We ran optB88-vdW//rev-vdW-DF2 on the reaction Ru(EtCp)(dmpd)* → Ru(CH3C(CH)CHC(CH2)CH3)(EtCp)* + H* on Ru(0001) (dmpd: 2,4-dimethylpentadienyl) (remark: the same calculation in rev-vdW-DF2 missed its lab check; an adsorbed state has a lower form, perhaps behind a barrier) and found that its barrier height from the adsorbed reactant to the transition state is 0.55 eV.
We ran rev-vdW-DF2 on the reaction Mo(CH2CHCH)Cp(CO)2* → MoCp(CO)2* + CH2CHCH* on Mo(110) (remark: this method missed its lab check) and found that its barrier height from the adsorbed reactant to the transition state is 0.45 eV.